Computed values

Al$_2$BiSb (aluminum bismuth antimonide) (I$\bar{4}$2d), Tb-for-Al substitution (Tb$_{Al}$), under the most favorable growth conditions for the defect | r2SCAN+rVV10 with HSE06 band edges | formation energy with Fermi level in mid gap: 1.91 eV
Sr3P6O6N8 (P-3), Li on Sr's site, site 2d at 1/3 2/3 0.12, in equilibrium with the phases into which the crystal would decompose | r2SCAN with HSE06 band edges (remark: further charges may be stable) | formation energy with Fermi level in mid gap: 0.99 eV
wurtz-kesterite CZSiS, Al-for-Si substitution (Al$_{Si}$), under the most favorable growth conditions for the defect | r2SCAN with HSE06 band edges | formation energy with Fermi level in mid gap: -0.18 eV
BiSb$_3$Se$_6$ (P2$_1$/m), N-for-Se substitution (N$_{Se}$), 2e site at (0.61, 0.25, 0.44), most favorable growth conditions for the defect | r2SCAN+rVV10 with HSE06 band edges | formation energy with Fermi level in mid gap: 2.44 eV
Hf$_2$N$_2$Se (P6$_3$/mmc), native Hf interstitial (Hf$_{i}$), under the most favorable growth conditions for the defect | r2SCAN with HSE06 band edges (remark: further charges may be stable) | formation energy with Fermi level in mid gap: 4.18 eV
Cu3AsS4 (I-42m), interstitial As, in the growth that favours it most | r2SCAN with HSE06 band edges (remark: further charges may be stable) | formation energy with Fermi level in mid gap: 3.03 eV
AsBe$_2$Ge$_2$P$_3$ (C2), Al-for-Ge substitution (Al$_{Ge}$), under the most favorable growth conditions for the defect | r2SCAN with HSE06 band edges | formation energy with Fermi level in mid gap: 0.11 eV
Y3CuSiS7 (P63), Y vacancy, in the growth that favours it most | r2SCAN with HSE06 band edges (remark: further charges may be stable) | formation energy with Fermi level in mid gap: 1.17 eV
post-perovskite magnesium metagermanate, vacant O site (Va$_{O}$), at (0, 0.37, 0.56), Wyckoff 8f, defect E$_{form}$ minimized over allowed chemical potentials | r2SCAN with HSE06 band edges (remark: further charges may be stable) | formation energy with Fermi level in mid gap: 0.79 eV
Y$_3$TaO$_7$ (yttrium tantalum oxide) (Cmcm), vacant O site (Va$_{O}$), 16h site at (0.2, 0.38, 0.53), under the most favorable growth conditions for the defect | r2SCAN with HSE06 band edges (remark: The perfect crystal gains by a distortion that a defect or a carrier set off in another calculation, so it is probably unstable at 0 K, and these numbers are for the undistorted form) | formation energy with Fermi level in mid gap: -1.35 eV
AuBaLaSe$_2$Te (Cmcm), Se antisite on the Te site (Se$_{Te}$), under the most favorable growth conditions for the defect | r2SCAN+rVV10 with HSE06 band edges | formation energy with Fermi level in mid gap: -0.04 eV
YBiSe$_3$ (yttrium bismuth selenide) (P2$_1$/m), N-for-Se substitution (N$_{Se}$), 2e site at (0.98, 0.25, 0.66), most favorable growth conditions for the defect | r2SCAN+rVV10 with HSE06 band edges (remark: further charges may be stable) | formation energy with Fermi level in mid gap: 2.11 eV